wurtzite AlN [P63mc], Ga on Al's site next to interstitial N, charge +2, spin 1/2, about C1 symmetry, nucleus: N with 1 N at 1.18 Å and 2 Al at 1.95 to 2.00 Å, part of the defect, 1.18 Å from the atom with the most spin | DFT-HSE06 | site-projected net spin of p character (PAW sphere): 0.163 electrons